First-principles data

Compound	Space group	Case	Functional	Remark	Result	expt.
a free-standing (101) film of 5 cation layers cut from tetragonal (P42/nmc) ZrO2	-	indexed on a 3.6 × 3.6 × 5.2 Å cell, with 4 × (O added as a peroxide) on each face per 45 Å² cell	r²SCAN on r²SCAN+rVV10 geometries	not checked against measurements; it may have no barrier to the lower form; only metastable	E_surf (mean of both faces, relative to the crystal and free O2 at 0 K) 2.02 J/m^2; excess energy over the bulk monoclinic (P21/c) polymorph and free O₂ molecules at 0 K 653.5 meV per cation; peroxide formation energy per added O, referenced to the clean slab and O₂ (negative = exothermic) 0.555 eV; absolute value of the vacuum-level discontinuity across the film 0.15 eV	-
unsupported 5-cation-layer HfO₂ (111) slab cleaved from the centrosymmetric orthorhombic Pbcn phase	-	indexed with a = 4.9 Å, b = 5.7 Å, c = 5.2 Å, clean slab biaxially strained by +3%	r²SCAN+rVV10	not checked against measurements; it may have no barrier to the lower form; only metastable	E_surf (mean of both faces, relative to the equally strained crystal) 1.67 J/m^2; E − E_bulk(monoclinic P21/c, unstrained) 723.2 meV per cation; energy relative to the most stable structure found for this film 75 meV per cation; absolute value of the vacuum-level discontinuity across the film 0.00 eV	-
a free-standing (10-10) film of 4 cation layers cut from hexagonal (P-3m1) La2O3	-	indexed on a 3.9 × 3.9 × 6.1 Å cell, 2×1 cell, with 2 HF taken up on each face per 48 Å² cell	HSE06 on r²SCAN+rVV10 geometries	not checked against measurements	E_surf (mean of both faces, relative to the crystal and free HF at 0 K) -0.60 J/m^2; ΔE relative to bulk P-3m1 hexagonal phase and free HF (0 K) -223.0 meV per cation	-
slab model of the monoclinic Hf₀.₅Zr₀.₅O₂ (001) surface (P21/c, free-standing, 2 cation layers)	-	alternating Hf/Zr layers, coverage of 2 H₂O per 27 Å² surface cell on each side	HSE06 on r²SCAN+rVV10 geometries	the same calculation in r2SCAN+rVV10 missed its lab check	E_surf (mean of both faces, relative to the crystal and free H2O at 0 K) 0.03 J/m^2	-
free-standing rutile (P42/mnm) SnO₂(110) slab with 2 cation layers	-	uncovered surfaces	LDA on r²SCAN+rVV10 geometries	not checked against measurements	E_surf (mean of both faces) 1.24 J/m^2; total energy referenced to the bulk rutile structure (space group P42/mnm) 833.0 meV per cation; absolute value of the vacuum-level discontinuity across the film 0.00 eV	-
Ni	Fm-3m	(701) surface, unreconstructed, vicinal to (100)	r²SCAN+rVV10 on rescaled PBEsol geometries	not checked against measurements	E_surf 2.96 J/m^2	Ni (Fm-3m): mean surface energy 2.28 J/m²